Simulation summary

r2SCAN meta-GGA predicts that horváthite-(Y) (NaY(CO3)F2) has a zz component of the Na electric-field-gradient tensor in its principal axis system of -0.97 ×10²¹ V/m², a Na quadrupolar asymmetry parameter η_Q of 0.93, a magnitude of the Na quadrupole coupling constant of 2.43 MHz, a frequency of the uppermost Na NQR line of 1.38 MHz, a zz component of the Y electric-field-gradient tensor in its principal axis system of 2.81 ×10²¹ V/m² and an Y quadrupolar asymmetry parameter η_Q of 0.01.

r2SCAN+rVV10 predicts that AlTeI in C2/m has a zz component of the Al electric-field-gradient tensor in its principal axis system of -1.07 ×10²¹ V/m², an Al quadrupolar asymmetry parameter η_Q of 0.06, a magnitude of the Al quadrupole coupling constant of 3.78 MHz, a frequency of the uppermost Al NQR line of 1.13 MHz, a zz component of the Te electric-field-gradient tensor in its principal axis system of -9.56 ×10²¹ V/m² and a Te quadrupolar asymmetry parameter η_Q of 0.91.

r2SCAN meta-GGA gives monoclinic Sr2YReO6 in #14 a zz component of the Re electric-field-gradient tensor in its principal axis system of -20.0 ×10²¹ V/m², a Re quadrupolar asymmetry parameter η_Q of 0.05, a magnitude of the Re quadrupole coupling constant of 936 MHz and a frequency of the uppermost Re NQR line of 281 MHz.

r2SCAN meta-GGA predicts that monoclinic K3Ca2RuO6 in #12 has a zz component of the Ca electric-field-gradient tensor in its principal axis system of 3.58 ×10²¹ V/m², a Ca quadrupolar asymmetry parameter η_Q of 0.03, a magnitude of the Ca quadrupole coupling constant of 3.53 MHz, a frequency of the uppermost Ca NQR line of 0.757 MHz, a zz component of the Ru electric-field-gradient tensor in its principal axis system of 0.62 ×10²¹ V/m² and a Ru quadrupolar asymmetry parameter η_Q of 0.05.

r2SCAN meta-GGA gives tetragonal Y2Pt4SnSi3 in #115 a zz component of the Y electric-field-gradient tensor in its principal axis system of 4.04 ×10²¹ V/m², an Y quadrupolar asymmetry parameter η_Q of 0.09, a zz component of the Sn electric-field-gradient tensor in its principal axis system of -12.3 ×10²¹ V/m² and a Sn quadrupolar asymmetry parameter η_Q of 0.00.

r2SCAN+rVV10 gives monoclinic C16H12N2 in #14 a zz component of the N electric-field-gradient tensor in its principal axis system of -7.71 ×10²¹ V/m², a N quadrupolar asymmetry parameter η_Q of 0.15, a magnitude of the N quadrupole coupling constant of 3.81 MHz and a frequency of the uppermost N NQR line of 3.00 MHz.

r2SCAN meta-GGA predicts that hexagonal SrAgAs in #194 has a zz component of the Sr electric-field-gradient tensor in its principal axis system of -0.116 ×10²¹ V/m², a Sr quadrupolar asymmetry parameter η_Q of 0.00, a magnitude of the Sr quadrupole coupling constant of 0.858 MHz, a frequency of the uppermost Sr NQR line of 0.143 MHz, a zz component of the Ag electric-field-gradient tensor in its principal axis system of 19.2 ×10²¹ V/m² and an Ag quadrupolar asymmetry parameter η_Q of 0.00.

r2SCAN meta-GGA gives hexagonal Hf3Ti3CoTe2 in #189 a zz component of the Te electric-field-gradient tensor in its principal axis system of -9.42 ×10²¹ V/m² and a Te quadrupolar asymmetry parameter η_Q of 0.00.

r2SCAN+U predicts that trigonal NaCoScCl6 in #163 has a zz component of the Cl electric-field-gradient tensor in its principal axis system of -7.32 ×10²¹ V/m², a Cl quadrupolar asymmetry parameter η_Q of 0.29, a magnitude of the Cl quadrupole coupling constant of 14.5 MHz and a frequency of the uppermost Cl NQR line of 7.32 MHz.

r2SCAN meta-GGA gives monoclinic Cr2Mn5N2 in #12 a zz component of the Cr electric-field-gradient tensor in its principal axis system of -5.46 ×10²¹ V/m², a Cr quadrupolar asymmetry parameter η_Q of 0.08, a magnitude of the Cr quadrupole coupling constant of 19.8 MHz, a frequency of the uppermost Cr NQR line of 9.91 MHz, a zz component of the N electric-field-gradient tensor in its principal axis system of -1.61 ×10²¹ V/m² and a N quadrupolar asymmetry parameter η_Q of 0.21.

r2SCAN+rVV10 gives Cs3Ge2Br3Cl4 in Imm2 a zz component of the Ge electric-field-gradient tensor in its principal axis system of -3.64 ×10²¹ V/m², a Ge quadrupolar asymmetry parameter η_Q of 0.51, a magnitude of the Ge quadrupole coupling constant of 17.3 MHz and a frequency of the uppermost Ge NQR line of 2.82 MHz.

r2SCAN meta-GGA predicts that tetragonal V3Cr2Pd in #123 has a zz component of the Cr electric-field-gradient tensor in its principal axis system of 1.57 ×10²¹ V/m², a Cr quadrupolar asymmetry parameter η_Q of 0.00, a magnitude of the Cr quadrupole coupling constant of 5.69 MHz, a frequency of the uppermost Cr NQR line of 2.84 MHz, a zz component of the Pd electric-field-gradient tensor in its principal axis system of -4.78 ×10²¹ V/m² and a Pd quadrupolar asymmetry parameter η_Q of 0.00.

r2SCAN meta-GGA gives cubic MoCr4Ga in #216 a zz component of the Mo electric-field-gradient tensor in its principal axis system of 0.00 ×10²¹ V/m², a zz component of the Cr electric-field-gradient tensor in its principal axis system of -4.91 ×10²¹ V/m², a Cr quadrupolar asymmetry parameter η_Q of 0.00, a magnitude of the Cr quadrupole coupling constant of 17.8 MHz, a frequency of the uppermost Cr NQR line of 8.91 MHz and a zz component of the Ga electric-field-gradient tensor in its principal axis system of 0.00 ×10²¹ V/m².

r2SCAN+rVV10 gives monoclinic C8H12Cl2CuN6 in #14 a zz component of the Cu electric-field-gradient tensor in its principal axis system of -10.9 ×10²¹ V/m², a Cu quadrupolar asymmetry parameter η_Q of 0.03, a magnitude of the Cu quadrupole coupling constant of 57.7 MHz, a frequency of the uppermost Cu NQR line of 28.9 MHz, a zz component of the Cl electric-field-gradient tensor in its principal axis system of 12.3 ×10²¹ V/m² and a Cl quadrupolar asymmetry parameter η_Q of 0.17.

r2SCAN meta-GGA predicts that rhombohedral K7BaY2B15O30 in #155 has a zz component of the Ba electric-field-gradient tensor in its principal axis system of -27.6 ×10²¹ V/m², a Ba quadrupolar asymmetry parameter η_Q of 0.00, a magnitude of the Ba quadrupole coupling constant of 158 MHz, a frequency of the uppermost Ba NQR line of 78.8 MHz, a zz component of the Y electric-field-gradient tensor in its principal axis system of -3.32 ×10²¹ V/m² and an Y quadrupolar asymmetry parameter η_Q of 0.00.

r2SCAN+rVV10 gives monoclinic C14H12N4O3S in #4 a zz component of the S electric-field-gradient tensor in its principal axis system of -19.1 ×10²¹ V/m², a S quadrupolar asymmetry parameter η_Q of 0.22, a magnitude of the S quadrupole coupling constant of 32.1 MHz and a frequency of the uppermost S NQR line of 16.2 MHz.

r2SCAN+U gives ZnCr2SnO6 in R3 a zz component of the Zn electric-field-gradient tensor in its principal axis system of 4.81 ×10²¹ V/m², a Zn quadrupolar asymmetry parameter η_Q of 0.00, a magnitude of the Zn quadrupole coupling constant of 14.2 MHz, a frequency of the uppermost Zn NQR line of 4.25 MHz, a zz component of the Sn electric-field-gradient tensor in its principal axis system of 6.28 ×10²¹ V/m² and a Sn quadrupolar asymmetry parameter η_Q of 0.00.

r2SCAN meta-GGA gives orthorhombic Ca2Ag2In in #71 a zz component of the Ca electric-field-gradient tensor in its principal axis system of 0.75 ×10²¹ V/m², a Ca quadrupolar asymmetry parameter η_Q of 0.24, a magnitude of the Ca quadrupole coupling constant of 0.738 MHz, a frequency of the uppermost Ca NQR line of 0.157 MHz, a zz component of the Ag electric-field-gradient tensor in its principal axis system of 12.3 ×10²¹ V/m² and an Ag quadrupolar asymmetry parameter η_Q of 0.15.

r2SCAN+rVV10 predicts that tetragonal C10H8CdN2O4S in #113 has a zz component of the Cd electric-field-gradient tensor in its principal axis system of 3.45 ×10²¹ V/m², a Cd quadrupolar asymmetry parameter η_Q of 0.85, a zz component of the O electric-field-gradient tensor in its principal axis system of 13.7 ×10²¹ V/m², an O quadrupolar asymmetry parameter η_Q of 0.16, a magnitude of the O quadrupole coupling constant of 8.47 MHz and a frequency of the uppermost O NQR line of 2.53 MHz.

r2SCAN+rVV10 gives monoclinic C9H18N2O3S in #4 a zz component of the S electric-field-gradient tensor in its principal axis system of 3.60 ×10²¹ V/m², a S quadrupolar asymmetry parameter η_Q of 0.64, a magnitude of the S quadrupole coupling constant of 6.04 MHz and a frequency of the uppermost S NQR line of 3.22 MHz.

r2SCAN meta-GGA predicts that tetragonal Sr2Pt3AuIn4 in #115 has a zz component of the Sr electric-field-gradient tensor in its principal axis system of -0.67 ×10²¹ V/m², a Sr quadrupolar asymmetry parameter η_Q of 0.32, a magnitude of the Sr quadrupole coupling constant of 4.97 MHz and a frequency of the uppermost Sr NQR line of 0.821 MHz.

r2SCAN meta-GGA predicts that rhombohedral LiZr2(AsO4)3 in #167 has a zz component of the Li electric-field-gradient tensor in its principal axis system of 0.019 ×10²¹ V/m², a Li quadrupolar asymmetry parameter η_Q of 0.00, a magnitude of the Li quadrupole coupling constant of 0.018 MHz, a frequency of the uppermost Li NQR line of 0.009 MHz, a zz component of the Zr electric-field-gradient tensor in its principal axis system of -0.86 ×10²¹ V/m² and a Zr quadrupolar asymmetry parameter η_Q of 0.00.

r2SCAN meta-GGA predicts that monoclinic Fe5Co in #12 has a zz component of the Co electric-field-gradient tensor in its principal axis system of 0.90 ×10²¹ V/m², a Co quadrupolar asymmetry parameter η_Q of 0.59, a magnitude of the Co quadrupole coupling constant of 9.15 MHz and a frequency of the uppermost Co NQR line of 1.89 MHz.

r2SCAN+rVV10 predicts that Y8P3Te3Se in R-3m has a zz component of the P electric-field-gradient tensor in its principal axis system of -0.41 ×10²¹ V/m², a P quadrupolar asymmetry parameter η_Q of 0.68, a zz component of the Te electric-field-gradient tensor in its principal axis system of -3.77 ×10²¹ V/m², a Te quadrupolar asymmetry parameter η_Q of 0.02, a zz component of the Se electric-field-gradient tensor in its principal axis system of -0.93 ×10²¹ V/m² and a Se quadrupolar asymmetry parameter η_Q of 0.00.

r2SCAN meta-GGA predicts that SrCuZnGe2 in I-4m2 has a zz component of the Ge electric-field-gradient tensor in its principal axis system of 6.34 ×10²¹ V/m², a Ge quadrupolar asymmetry parameter η_Q of 0.25, a magnitude of the Ge quadrupole coupling constant of 30.1 MHz and a frequency of the uppermost Ge NQR line of 4.98 MHz.

r2SCAN+U predicts that Cd2FeSbO6 in R3 has a zz component of the Fe electric-field-gradient tensor in its principal axis system of 2.76 ×10²¹ V/m², a Fe quadrupolar asymmetry parameter η_Q of 0.01, a zz component of the Sb electric-field-gradient tensor in its principal axis system of 1.72 ×10²¹ V/m², a Sb quadrupolar asymmetry parameter η_Q of 0.00, a magnitude of the Sb quadrupole coupling constant of 22.6 MHz and a frequency of the uppermost Sb NQR line of 6.78 MHz.

r2SCAN meta-GGA gives hexagonal Nb2Mn3Si in #194 a zz component of the Nb electric-field-gradient tensor in its principal axis system of -0.36 ×10²¹ V/m², a Nb quadrupolar asymmetry parameter η_Q of 0.00, a magnitude of the Nb quadrupole coupling constant of 2.82 MHz, a frequency of the uppermost Nb NQR line of 0.469 MHz, a zz component of the Mn electric-field-gradient tensor in its principal axis system of -4.19 ×10²¹ V/m² and a Mn quadrupolar asymmetry parameter η_Q of 0.37.

r2SCAN+U+rVV10 gives LiMnH4P4O14 in P-1 a zz component of the Li electric-field-gradient tensor in its principal axis system of -0.26 ×10²¹ V/m², a Li quadrupolar asymmetry parameter η_Q of 0.95, a magnitude of the Li quadrupole coupling constant of 0.255 MHz, a frequency of the uppermost Li NQR line of 0.145 MHz, a zz component of the Mn electric-field-gradient tensor in its principal axis system of -2.15 ×10²¹ V/m² and a Mn quadrupolar asymmetry parameter η_Q of 0.51.

r2SCAN meta-GGA predicts that Ti8Ge2C3N3 in P-3m1 has a zz component of the Ge electric-field-gradient tensor in its principal axis system of -20.6 ×10²¹ V/m², a Ge quadrupolar asymmetry parameter η_Q of 0.00, a magnitude of the Ge quadrupole coupling constant of 97.4 MHz and a frequency of the uppermost Ge NQR line of 16.2 MHz.

r2SCAN meta-GGA gives tetragonal Sc2MgZrC in #123 a zz component of the C electric-field-gradient tensor in its principal axis system of -0.60 ×10²¹ V/m² and a C quadrupolar asymmetry parameter η_Q of 0.00.

r2SCAN+rVV10 gives monoclinic RbPb2BiCl8 in #10 a zz component of the Rb electric-field-gradient tensor in its principal axis system of 2.70 ×10²¹ V/m², a Rb quadrupolar asymmetry parameter η_Q of 0.22, a magnitude of the Rb quadrupole coupling constant of 8.72 MHz, a frequency of the uppermost Rb NQR line of 4.39 MHz, a zz component of the Pb electric-field-gradient tensor in its principal axis system of 11.2 ×10²¹ V/m² and a Pb quadrupolar asymmetry parameter η_Q of 0.85.

r2SCAN meta-GGA predicts that hexagonal BaIrAl9 in #194 has a zz component of the Ba electric-field-gradient tensor in its principal axis system of -2.68 ×10²¹ V/m², a Ba quadrupolar asymmetry parameter η_Q of 0.00, a magnitude of the Ba quadrupole coupling constant of 15.3 MHz and a frequency of the uppermost Ba NQR line of 7.66 MHz.